Calculated properties

Task: estimate the r2SCAN result for BaNb₂O₁₁P₂ (No. 167).
Answer: net magnetic moment μ 0.00 μB per atom

Q: What does r2SCAN give for V₂ZrYSi₂ (No. 99) (remark: the magnetic order is undecided)?
A: The net magnetic moment μ is 0.10 μB per atom.

Task: estimate the HSE (32% exact exchange) result for the S center in Al₄₁In₇N₄₈.
Answer: excess energy over the unstrained binary constituents 75 meV per cation

Q: What does r2SCAN+rVV10 give for zinc-blende GaP (F-43m)?
A: The density is 4.16 g/cm^3, the E_hull (compound itself excluded from the hull) is -438 meV/atom and the cohesive energy is 3.80 eV atom⁻¹.
When it is measured, the density is 4130 kg/m³ (cubic -43m) and the cohesive energy is 3.56 eV per atom (bulk 3D crystal).

Task: estimate the r2SCAN result for AuNd₂Si₃ (112) (No. 44).
Answer: surface energy γ 1.07 J/m^2

Task: estimate the HSE06 result for DyRbO₂ (No. 166) (remark: 4f levels left out).
Answer: computed energy gap 5.07 eV

Q: What does r2SCAN give for BaRh2B2H (I4/mmm)?
A: The formation energy per atom is -0.50 eV atom⁻¹.

Q: What does r2SCAN give for TiZr₂HgS₆ (No. 156)?
A: The density is 4.33 g/cm^3, the E_hull (compound itself excluded from the hull) is 36 meV/atom, the cohesive energy is 4.91 eV atom⁻¹ and the DOS(E_F) is 0.11 per eV per atom.

Task: estimate the LDA result for Nb₃Ti₂Ge₃ (No. 143).
Answer: net magnetic moment μ 0.00 μB per atom

Task: estimate the PBEsol result for Si: the Si(001) surface with 1 Al and 3 H added, structure 28f723.
Answer: energy relative to the starting structure -1.73 eV

Task: estimate the r2SCAN+rVV10 result for LuSeF (No. 63).
Answer: formation energy per atom -3.12 eV atom⁻¹

Task: estimate the r2SCAN result for beryllium-doped BP with a dopant concentration of 10^18 cm⁻³, annealed at 700 °C after growth at 900 °C, an anion share of 0.5 and a hydrogen partial pressure of 10^−1 bar.
Answer: log10 of the p-type carrier density in 1/cm³ 17.82, thermal ionisation energy of the acceptor 0.0727 eV, log₁₀ of the solute saturation concentration in cm⁻³ 18.62 and supersaturation of the dopant -0.224 eV

Q: What does r2SCAN give for Be₄Sr₃N₄Te (No. 125)?
A: The density is 4.39 g/cm^3, the E_hull (compound itself excluded from the hull) is 37 meV/atom and the cohesive energy is 4.82 eV atom⁻¹.

Task: estimate the RPBE result for the (110) surface of MgRu2Sb (Fm-3m).
Answer: non-dissociative N₂ adsorption energy with the RPBE functional -0.60 eV

Task: estimate the r2SCAN+rVV10 result for potassium hexafluoroplatinate (K₂PtF₆) (No. 225).
Answer: density 4.77 g/cm^3, E_hull (compound itself excluded from the hull) 23 meV/atom and cohesive energy 3.87 eV atom⁻¹

Task: estimate the vdW-DF-cx result for RhTeCl (No. 164).
Answer: net magnetic moment μ 0.00 μB per atom